According to r2SCAN meta-GGA, orthorhombic FeMnP (space group Pnma, orthorhombic) has a stiffness matrix element C44 of 138 GPa, a stiffness matrix element C55 of 117 GPa and a stiffness matrix element C66 of 106 GPa.
According to r2SCAN+U, FeIn2O4 (space group I41/amd) has a stiffness matrix element C11 of 235 GPa, a stiffness matrix element C12 of 93.5 GPa, a stiffness matrix element C13 of 124 GPa, a stiffness matrix element C33 of 233 GPa, a stiffness matrix element C44 of 70.1 GPa and a stiffness matrix element C66 of 27.9 GPa.
According to r2SCAN meta-GGA, SrPdO3 (strontium palladium oxide) (space group P63mc, hexagonal) has a stiffness matrix element C11 of 121 GPa, a stiffness matrix element C12 of 37.0 GPa, a stiffness matrix element C13 of 28.5 GPa, a stiffness matrix element C33 of 234 GPa and a stiffness matrix element C44 of 2.1 GPa.
At the r2SCAN+rVV10 level, P2SeSr4 (space group Fd-3m, cubic) shows a stiffness matrix element C11 of 40.8 GPa, a stiffness matrix element C12 of 31.8 GPa and a stiffness matrix element C44 of 13.7 GPa.
At the r2SCAN meta-GGA level, Ag4S4Te (space group I4/m, tetragonal) shows a stiffness matrix element C11 of 67.3 GPa, a stiffness matrix element C12 of 54.1 GPa, a stiffness matrix element C13 of 50.9 GPa, a stiffness matrix element C33 of 53.0 GPa, a stiffness matrix element C44 of 1.5 GPa and a stiffness matrix element C66 of 27.7 GPa.
At the r2SCAN+rVV10 level, HgReO4 (mercury rhenium oxide) (space group P21/c, monoclinic) shows a stiffness matrix element C44 of 7.9 GPa, a stiffness matrix element C55 of 11.8 GPa, a stiffness matrix element C66 of 20.6 GPa, a stiffness matrix element C15 of 4.8 GPa, a stiffness matrix element C25 of 1.4 GPa and a stiffness matrix element C35 of 0.2 GPa.
According to r2SCAN meta-GGA, CGe2Ru2Sr2 (space group C2/m, monoclinic) has a stiffness matrix element C44 of 47.4 GPa, a stiffness matrix element C55 of 33.4 GPa, a stiffness matrix element C66 of 44.2 GPa, a stiffness matrix element C15 of -4.3 GPa, a stiffness matrix element C25 of 11.6 GPa and a stiffness matrix element C35 of -22.6 GPa.
At the r2SCAN meta-GGA level, NbPdSi (space group Pnma) shows a stiffness matrix element C11 of 301 GPa, a stiffness matrix element C12 of 174 GPa, a stiffness matrix element C13 of 130 GPa, a stiffness matrix element C22 of 283 GPa, a stiffness matrix element C23 of 177 GPa and a stiffness matrix element C33 of 334 GPa.
According to r2SCAN meta-GGA, Ge3PS4Y8 (space group R-3m, rhombohedral) has a stiffness matrix element C11 of 148 GPa, a stiffness matrix element C12 of 41.7 GPa, a stiffness matrix element C13 of 49.9 GPa, a stiffness matrix element C33 of 135 GPa, a stiffness matrix element C44 of 67.1 GPa and a stiffness matrix element C14 of -13.7 GPa.
According to r2SCAN meta-GGA, Ag5O5Sb (space group C2/m, monoclinic) (remark: elastically unstable) has a stiffness matrix element C11 of 136 GPa, a stiffness matrix element C12 of 102 GPa, a stiffness matrix element C13 of 51.2 GPa, a stiffness matrix element C22 of 192 GPa, a stiffness matrix element C23 of 89.4 GPa and a stiffness matrix element C33 of 170 GPa.
At the r2SCAN meta-GGA level, the Nb-V-Mn compound NbVMn (space group Amm2, orthorhombic) shows a stiffness matrix element C11 of 243 GPa, a stiffness matrix element C12 of 92.6 GPa, a stiffness matrix element C13 of 103 GPa, a stiffness matrix element C22 of 280 GPa, a stiffness matrix element C23 of 90.0 GPa and a stiffness matrix element C33 of 263 GPa.
According to r2SCAN+rVV10, Ba4NS (space group C2/m) (remark: elastically unstable) has a stiffness matrix element C46 of -2.4 GPa.